DFT results

[HSE06] SrTe3 (space group P-42_1m), at 0.5 GPa: change in volume = -1.576 %
[revTPSS] TiW2CrN4 (space group P3m1), P3m1 order with 9% unlike pairs: density of states within about 0.4 eV of the Fermi level = 0.545 states/eV per atom
[rev-vdW-DF2] BaSrBi4O8 (space group Cm): mean electron mass = 0.45 m_e
[PBEsol] Pd2AuNiSn4 (space group P-3m1): density of states within about 0.2 eV of the Fermi level = 0.450 states/eV per atom, shear modulus (Hill average) = 29.39 GPa, Young's modulus (Hill average) = 81.29 GPa, elastic constant C11 = 137.1 GPa, elastic constant C12 = 103.5 GPa, elastic constant C13 = 104.7 GPa
[r2SCAN] Mg7MnO8 (space group P4/mmm), -0.5% uniaxial strain along [110]: mean transverse strain = 0.099 %
[r2SCAN] La4PSbAs2 (space group Cmmm): density of states within about 0.2 eV of the Fermi level = 0.053 states/eV per atom
[SevenNet-l3i5 (machine-learned potential)] Co2Pd3Ni2 (space group R3m): energy of formation = 0.1 eV/atom
[r2SCAN] Pt5NiPdSi2 (space group I-4m2), +0.5% biaxial strain in the (001) plane: strain normal to the (001) plane = -0.724 %
[rMS-RPBEl] GdAgOTe (space group P4/nmm): net moment = 1.8 μB/atom
[PBEsol+DMFT] PbTiSe3 (space group Amm2): largest lasting moment of a d shell in the paramagnet = 0.037 μB, largest instantaneous moment of a d shell = 1.497 μB
[HSE06] Cu6TaVTe8 (space group P-4m2), +3% biaxial strain in the (110) plane: lattice constant a = 8.541 Å, lattice constant c = 6.168 Å, density = 6.036 g/cm³, mean distance to the nearest neighbour = 2.589 Å, shortest distance from Ta to its first shell of neighbours = 2.637 Å, longest distance from Ta to its first shell of neighbours = 3.084 Å
[PBEsol] La2NiZnO6 (space group C2/m): lattice constant a = 9.362 Å, lattice constant b = 5.389 Å, lattice constant c = 5.511 Å, density = 7.300 g/cm³, mean distance to the nearest neighbour = 1.994 Å, β of the conventional cell = 125.4 °